HfZrTa4 (F-43m) by r2SCAN => electronic density of states near the Fermi level (within about 0.2 eV) 2.182 states/eV per atom, orientationally averaged unscreened plasma frequency 4.075 eV, ρ$_{0λ}$ averaged over transport directions 7.728 10⁻¹⁶ Ω m²
CaNRu (P4$_{2}$/mmc) by LDA => electronic density of states near the Fermi level (within about 0.2 eV) 0.538 states/eV per atom
Ga$_{4}$ScTa$_{2}$ (I4/mmm) by PBEsol => electronic density of states near the Fermi level (within about 0.2 eV) 0.389 states/eV per atom, Voigt–Reuss–Hill shear modulus 80.07 GPa, E$_{VRH}$ 201.4 GPa, C$_{11}$ 213.5 GPa, C$_{12}$ 118.8 GPa, C$_{13}$ 78.13 GPa
SeTeZr (C2/m), -0.8% uniaxial strain parallel to [100] by LDA => electronic density of states near the Fermi level (within about 0.2 eV) 0.164 states/eV per atom
Au$_{2}$Pd$_{2}$Sn (I4/mmm), in the Pd$_{2}$Au$_{2}$Al lattice by PBEsol => electronic density of states near the Fermi level (within about 0.2 eV) 0.358 states/eV per atom, orientationally averaged unscreened plasma frequency 6.746 eV, bare in-plane plasma frequency ω$_{p}$,ab 6.762 eV, c-axis unscreened plasma energy 6.714 eV, ρ$_{0λ}$ averaged over transport directions 9.789 10⁻¹⁶ Ω m², ρ$_{0λ}$ within the basal plane 9.066 10⁻¹⁶ Ω m²
MoO2I2 (C2/c), at 6 GPa by rVV10 => electronic density of states near the Fermi level (within about 0.2 eV) 0.190 states/eV per atom
Mo2RhCu (Pmmm) by r2SCAN => electronic density of states near the Fermi level (within about 0.2 eV) 0.627 states/eV per atom, mean magnitude of the group velocity on the Fermi surface 4.787 10⁵ m/s, orientationally averaged unscreened plasma frequency 6.355 eV, ρ$_{0λ}$ averaged over transport directions 7.768 10⁻¹⁶ Ω m²
GaPtZr (P6$_{3}$/mmc), +0.75% uniaxial strain parallel to [11$\bar{2}$0] by r2SCAN+SOC => electronic density of states near the Fermi level (within about 0.2 eV) 0.551 states/eV per atom, energy difference ΔE with respect to the unstrained lattice 0.671 meV/atom, axial stress under uniaxial loading (tensile positive) 1.604 GPa
B19 MoPt, [010], [001] shear strain component = +2.4% by vdW-DF3-opt2 => electronic density of states near the Fermi level (within about 0.2 eV) 0.749 states/eV per atom, mean magnitude of the group velocity on the Fermi surface 3.695 10⁵ m/s, energy difference ΔE with respect to the unstrained lattice 3.633 meV/atom, tangential stress 3.175 GPa
3R-Se$_{2}$Ta, pressurized to 4 GPa by LDA => electronic density of states near the Fermi level (within about 0.2 eV) 0.790 states/eV per atom, mean magnitude of the group velocity on the Fermi surface 2.885 10⁵ m/s
TaPt2SSe5 (P3m1), +1.6% biaxial strain in the (0001) plane by rVV10 => electronic density of states near the Fermi level (within about 0.2 eV) 0.327 states/eV per atom, energy difference ΔE with respect to the unstrained lattice 5.162 meV/atom, average in-plane normal stress (+ tensile, − compressive) 2.256 GPa
CrB-type CaSi (Cmcm), -1% uniaxial strain along [100] by PBEsol+D3 => electronic density of states near the Fermi level (within about 0.2 eV) 0.479 states/eV per atom, mean magnitude of the group velocity on the Fermi surface 3.762 10⁵ m/s, energy difference ΔE with respect to the unstrained lattice 0.722 meV/atom, axial stress under uniaxial loading (tensile positive) -0.904 GPa